{"formula": "orthorhombic Hf0.5Zr0.5O2(100) on amorphous SiO2", "case": "O atom (bonded to 2 Si at 1.62 to 1.63 Å with an angle of 143°; 5.2 Å from the defect's centre; 4.5 Å into the amorphous SiO2 from the other interface) at an O vacancy (charge 0; 4.6 Å into the amorphous SiO2 from the interface) in a stack", "xc": "HSE", "remark": "one small model of the interface; the alloy is an ordered stand-in", "oxygen partial atomic charge (IAO scheme, ground state) [e]": -0.92}
{"formula": "gaseous Co(C17H23)2 (C17H23 has SMILES CC(C)(C)c1c[c-](C(C)(C)C)c2ccccc12)", "case": "corresponding to the crystal of space group P21/c with a primitive cell of 4 formula units", "xc": "rev-vdW-DF2", "μ [D]": 1.03, "⟨Co–C⟩ [Å]": 2.146}
{"formula": "Te-substituted BAs (F-43m, As-site dopant fraction 3.12%, dopant concentration 1.1×10²¹ cm⁻³)", "case": "periodic dopants in charge state q = 0, undoped lattice parameters from r2SCAN, w/o SOC", "xc": "HSE06 on r2SCAN geometries", "remark": "this method missed its lab check", "calculated E_g(doped) − E_g(undoped), taken between host-like band edges [eV]": -0.062}
{"formula": "CH2CH2OH adsorbate on Ir(111) precovered with ethylcyclopentadienyl at an areal density of 1.9 nm⁻²", "case": "lateral cell area: 1.61 nm²", "xc": "rev-vdW-DF2", "q_Bader(ads) [e]": -0.15, "adsorption-induced work function change [eV]": -0.12, "harmonic ν_max of the adsorbate [cm^-1]": 3408}
{"formula": "Mg in place of Si at the WSi2(110) (tetragonal) / TiN(111) (Ti-terminated) coincidence interface", "case": "interfacial solute density of one atom per 0.71 nm², 4:9 surface cells in coincidence at 0.2°, TiN side strained by 1.2% and 0.4%", "xc": "GGA-PBEsol", "remark": "not checked against measurements; an idealized interface, with no sites tried inside the TiN", "solute segregation energy to the energetically preferred site from a substitutional site in bulk WSi2 (negative if bound) [eV]": 0.09}
{"formula": "bimolecular gas-phase exchange Zr(CH3)F3 + Al(CH3)3 → Zr(CH3)2F2 + Al(CH3)2F", "xc": "PBE0-D3(BJ)//ωB97X-D3(BJ)", "remark": "not checked against measurements", "Δ_rH(298 K) [kJ/mol]": 27.6}
{"formula": "bare β-Ga2O3(010)", "case": "ordered monolayer of the thiol C18H38S (R-SH → RS* + H*, R = octadecyl, H* on a surface anion)", "xc": "optB88-vdW on rev-vdW-DF2 geometries", "remark": "not checked against measurements; the uncoated surface has a lower, rebuilt form; a small difference, which magnifies errors", "energy change per molecule added on taking the packing density from 2.91 to 4.37 per nm² (negative if energy is released) [eV]": -3.3}
{"formula": "gaseous BMe(OH2)", "case": "name: aqua(methyl)boron", "xc": "binary-encounter-Bethe (BEB) theory on G0W0 levels//ωB97X-D3(BJ)", "remark": "not checked against measurements", "total electron-impact ionization cross section Q_ion(10 eV) [Å²]": 0.0882, "total electron-impact ionization cross section Q_ion(12 eV) [Å²]": 0.468, "total electron-impact ionization cross section Q_ion(15 eV) [Å²]": 1.18, "total electron-impact ionization cross section Q_ion(20 eV) [Å²]": 2.85, "total electron-impact ionization cross section Q_ion(30 eV) [Å²]": 5.37, "total electron-impact ionization cross section Q_ion(50 eV) [Å²]": 7.46}
{"formula": "amorphous In-Ga oxide (In:Ga = 2:1)", "case": "H atom (neighbours Ga at 1.57 Å (which has 3 O), In at 2.28 Å (5 O); nearest O at 2.60 and 2.72 Å) at an O vacancy holding one H (charge -1; as H on metal; the missing O was bonded to 2 In and 2 Ga; nearest metals In at 1.9 Å, Ga at 1.9 Å, Ga at 2.1 Å, In at 2.6 Å and Ga at 3.5 Å)", "xc": "LAK on r2SCAN geometries", "remark": "such values missed their lab check, which had only other elements; a learned potential made the glass; metals trap two of the electrons, and in HSE06 such forms are almost never as stable as charge +1", "²H quadrupole coupling constant C_Q [MHz]": 0.083, "quadrupolar asymmetry parameter η_Q": 0.12}
{"formula": "ZnO (hexagonal, P63mc) with 6.25% Mo occupancy on the Zn site (2.6×10²¹ cm⁻³)", "case": "periodic array of neutral dopants, at the undoped r2SCAN lattice, site symmetry m", "xc": "r²SCAN", "remark": "not checked against measurements; another form is close in energy, and other methods may prefer it", "mean bond distance between the molybdenum atom and its first neighbours [Å]": 2.042, "minimum nearest-neighbour distance of Mo [Å]": 1.974, "length of the longest bond between molybdenum and its nearest neighbours [Å]": 2.095, "Mo off-center displacement [Å]": 0.42, "total magnetic moment per dopant [Bohr magnetons]": 3.04, "average nearest-neighbor distance of the replaced atom in the undoped crystal [Å]": 1.973}
{"formula": "intergranular tin diffusion along the Σ3(111)[1-10] symmetrical tilt boundary in fcc rhodium", "xc": "RPBE", "remark": "the same calculation in r2SCAN missed its lab check", "relative stability of substitutional Sn (energy above the lowest-energy Sn state there) [eV]": 0.00, "ΔE(Sn_Rh–V_Rh) vs. the lowest-energy Sn configuration there [eV]": 1.23}
{"formula": "amorphous Si3N4 with 4.3 NH2 and 4.3 NH per nm²", "case": "etch step (*N)2Si(OH)2 + H2O(g) + H2O(g) → (*N)Si(OH)3 + *NH + H2O(g) (H2O breaking the Si-N back bond, with a second H2O as the proton's relay; once the site has reacted with 1 H2O), at the Si that starts bonded to O at 1.65, O at 1.66, N at 1.74 and N at 1.74 Å, whose 1.74 Å bond breaks, 1.16 nm² cell", "xc": "r2SCAN+rVV10", "remark": "one patch of a glass that a learned potential made; one site of one small amorphous model; the surface is metastable, as it has a lower form", "zero-point contribution to the activation barrier measured from the adsorbed reactant [eV]": 0.00, "zero-point correction to the barrier measured from the separated reactants [eV]": 0.20, "zero-point energy correction to the co-adsorption energy of the two reactant molecules [eV]": 0.21}
{"formula": "cubic Y2O3", "case": "silicon substituting for yttrium complexed with zirconium substituting for yttrium, charge +1, spin 1/2, on the Y site with 6 O at a mean 2.28 Å and the Y site with 6 O at a mean 2.28 Å, about C1 symmetry, nucleus: O with 4 Y at 2.24 to 2.31 Å, 4.25 Å from the atom with the most spin", "xc": "HSE", "remark": "this charge is never the stable one", "smallest-magnitude principal value of the ¹⁷O hyperfine tensor [MHz]": -8.50, "oxygen-17 hyperfine interaction tensor eigenvalue with the middle absolute value [MHz]": -8.87, "largest-magnitude principal value of the ¹⁷O hyperfine tensor [MHz]": -15.6, "core contribution to the ¹⁷O Fermi contact term [MHz]": 1.42}
{"formula": "the reaction CH3C(CH3)NH* → CH3C(CH3)N* + H* on Al-terminated Ni2Al3(10-11)", "xc": "optB88-vdW//rev-vdW-DF2", "remark": "the same calculation in rev-vdW-DF2 missed its lab check; the surface itself rearranges", "forward barrier E_a,fwd, referenced to the adsorbed reactant [eV]": 1.55, "E_TS relative to the gas-phase reactant [eV]": -0.83}
{"formula": "BaTiO3 (perovskite, 8 f.u. cell, 7 Ca in place of Ba)", "case": "stress-free crystal modeled by one SQS with Pm symmetry, pseudocubic lattice constants a ≤ b ≤ c", "xc": "GGA-PBEsol", "remark": "not checked against measurements; the perovskite cell's tilts and polarity may come from its cation order", "maximum angular distortion of the unit cell from 90° [°]": 0.2}
{"formula": "short-circuited RhAl(001)/Ga0.67Sc0.33N(0001)/RhAl(001) capacitor with a wurtzite film and Rh-terminated electrodes", "case": "8 cation layers thick, ordered alloy with zigzag minority-cation chains, CsCl-type RhAl strained to match the film, abrupt interfaces, single domain", "xc": "r2SCAN+rVV10", "remark": "this method missed its lab check; includes any change in the interface's bonding", "change in electron Schottky barrier height on polarization reversal (P away from minus toward the electrode) [eV]": 0.50, "effective screening length of the electrodes [Å]": 0.020}